At the PBE0-D3(BJ) level, the gas-phase reaction Co(acac)2 + HF → CoF(acac) + Hacac (acac: acetylacetonato) (remark: not checked against measurements) shows a ΔrH(298 K) of 77.6 kJ/mol and a reaction entropy at 298 K and 1 bar of 64 J/(mol K).
At the r2SCAN+rVV10//PBE0-D3(BJ) level, the gas-phase reaction TiF4 → TiF3 + F shows a heat of reaction, ΔH, at 298 K of 586.4 kJ/mol.
According to ωB97M(2)//PBE0-D3(BJ), the gas-phase reaction Zr(OtBu)4 → Zr(OH)(OtBu)3 + Me2C=CH2 (remark: not checked against measurements) has a ΔrH(298 K) of 78.4 kJ/mol.
According to ωB97M-V//PBE0-D3(BJ), the gas-phase reaction Al(hfac)Cl2 → Al(CF3C(O)CHCO)Cl2 + CF3 (hfac: hexafluoroacetylacetonate) (remark: not checked against measurements) has a heat of reaction, ΔH, at 298 K of 399.9 kJ/mol.
At the r2SCAN+rVV10//PBE0-D3(BJ) level, the gas-phase reaction Nb((CH3)3CN)(N(CH3)2)3 → NbH((CH3)3CN)(N(CH3)2)2 + CH3NCH2 (remark: not checked against measurements) shows a heat of reaction, ΔH, at 298 K of 187.0 kJ/mol.
According to r2SCAN+rVV10//PBE0-D3(BJ), the gas-phase reaction TaCp(CO)4 → TaCp(CO)3 + CO (remark: not checked against measurements; a ground state's spin is unsure) has a heat of reaction, ΔH, at 298 K of 232.5 kJ/mol.
According to ωB97M-V//PBE0-D3(BJ), the gas-phase reaction BH2(tBu) → BH3 + Me2C=CH2 (remark: not checked against measurements) has a ΔrH(298 K) of 114.0 kJ/mol, a ΔG<sub>rxn</sub> at 298 K and 1 bar of 71 kJ/mol, a ΔG<sub>rxn</sub> at 500 K and 1 bar of 42 kJ/mol and a ΔG<sub>rxn</sub> at 700 K and 1 bar of 14 kJ/mol.
At the PBE0-D3(BJ) level, the gas-phase reaction Mo(OiPr)6 → MoH(OiPr)5 + Me2CO (remark: not checked against measurements) shows a ΔrH(298 K) of 128.6 kJ/mol and a reaction entropy at 298 K and 1 bar of 200 J/(mol K).
At the PW6B95-D3(BJ)//ωB97X-D3(BJ) level, the gas-phase oxidative addition Ru(CO)4 + NH3 → RuH(NH2)(CO)4 (remark: the same calculation in ωB97M-V missed its lab check on transition metals' reaction enthalpies) shows a reaction enthalpy ΔH<sub>r</sub> (298 K) of 3.1 kJ/mol.
At the r2SCAN-D4//PBE0-D3(BJ) level, the gas-phase reaction Ta(NEt2)5 → Ta(NHEt)(NEt2)4 + C2H4 (remark: not checked against measurements) shows a ΔrH(298 K) of 65.8 kJ/mol.
According to PBE0-D3(BJ), the gas-phase reaction RhCp(cod) + NH3 → Rh(NH2)(cod) + CpH (cod: 1,5-cyclooctadiene) (remark: not checked against measurements) has a ΔrH(298 K) of 206.6 kJ/mol and a reaction entropy at 298 K and 1 bar of 35 J/(mol K).
At the RPBE//PBE0-D3(BJ) level, the gas-phase reaction cyclo[C(CH3)(SiH3)CHCHCHCH] → MeCp + SiH3 shows a heat of reaction, ΔH, at 298 K of 219.7 kJ/mol.
At the ωB97M-V//PBE0-D3(BJ) level, the gas-phase reaction ZnHF → Zn + HF (remark: not checked against measurements) shows a ΔrH(298 K) of 65.2 kJ/mol, a ΔG<sub>rxn</sub> at 298 K and 1 bar of 35 kJ/mol, a ΔG<sub>rxn</sub> at 500 K and 1 bar of 14 kJ/mol and a ΔG<sub>rxn</sub> at 700 K and 1 bar of -7 kJ/mol.
At the CCSD(T)//ωB97X-D3(BJ) level, the gas-phase ligand exchange TaBr5 + Al(CH3)2Cl → TaBr4Cl + Al(CH3)2Br (remark: not checked against measurements) shows a reaction enthalpy ΔH<sub>r</sub> (298 K) of -0.1 kJ/mol.
At the CCSD(T)//PBE0-D3(BJ) level, the gas-phase reaction PH2(NEtMe) → PH + HNEtMe (remark: not checked against measurements) shows a ΔrH(298 K) of 199.9 kJ/mol.
According to ωB97M-V//ωB97X-D3(BJ), the reaction MoCl<sub>5</sub>(g) + SiH<sub>2</sub>Cl<sub>2</sub>(g) → Mo(SiHCl<sub>2</sub>)Cl<sub>4</sub>(g) + HCl(g) (remark: not checked against measurements) has a reaction enthalpy ΔH<sub>r</sub> (298 K) of 20.5 kJ/mol, a free enthalpy of reaction Δ<sub>r</sub>G at 100 °C and 1 bar of 28.4 kJ/mol, a free enthalpy of reaction Δ<sub>r</sub>G at 200 °C and 1 bar of 30.8 kJ/mol, a free enthalpy of reaction Δ<sub>r</sub>G at 300 °C and 1 bar of 33.1 kJ/mol and a free enthalpy of reaction Δ<sub>r</sub>G at 400 °C and 1 bar of 35.4 kJ/mol.
At the rev-vdW-DF2//PBE0-D3(BJ) level, the gas-phase reaction NbCl3 → NbCl2 + Cl (remark: not checked against measurements) shows a heat of reaction, ΔH, at 298 K of 436.1 kJ/mol.
At the ωB97M-V//PBE0-D3(BJ) level, the gas-phase reaction SiH3N(CH3)2 → HN(CH3)2 + SiH2 (remark: not checked against measurements) shows a heat of reaction, ΔH, at 298 K of 269.1 kJ/mol.
At the ωB97M-V//PBE0-D3(BJ) level, the gas-phase reaction AlMe2(tBu) → AlHMe2 + Me2C=CH2 (remark: not checked against measurements) shows a ΔrH(298 K) of 87.7 kJ/mol, a ΔG<sub>rxn</sub> at 298 K and 1 bar of 42 kJ/mol, a ΔG<sub>rxn</sub> at 500 K and 1 bar of 9 kJ/mol and a ΔG<sub>rxn</sub> at 700 K and 1 bar of -24 kJ/mol.
At the optB88-vdW//PBE0-D3(BJ) level, the gas-phase reaction AlH(N(CH3)2)2 → AlH(N(CH3)2)(CH3N) + CH3 (remark: not checked against measurements) shows a heat of reaction, ΔH, at 298 K of 346.4 kJ/mol.
According to PBE0-D3(BJ), the gas-phase reaction CF3C(O)CCOH → OHCCCO + CF3 (remark: not checked against measurements) has a heat of reaction, ΔH, at 298 K of 275.5 kJ/mol and a reaction entropy at 298 K and 1 bar of 182 J/(mol K).
According to PBE0-D3(BJ), the gas-phase reaction In(NEtMe)3 + H2O → In(NEtMe)2(OH) + HNEtMe (remark: not checked against measurements) has a ΔrH(298 K) of -23.1 kJ/mol and a reaction entropy at 298 K and 1 bar of 40 J/(mol K).
According to CCSD(T)//PBE0-D3(BJ), the gas-phase reaction Zn(N(CH3)2)(C2H5) → ZnH(N(CH3)2) + C2H4 (remark: not checked against measurements) has a heat of reaction, ΔH, at 298 K of 105.6 kJ/mol.
According to r2SCAN-D4//PBE0-D3(BJ), the gas-phase reaction Al(CH3CH(CH2)CH3)2(iPr-amd) → Al(CH3CH(CH2)CH3)2 + iPr-amd (iPr-amd: N,N'-diisopropylacetamidinate) (remark: not checked against measurements) has a heat of reaction, ΔH, at 298 K of 488.0 kJ/mol.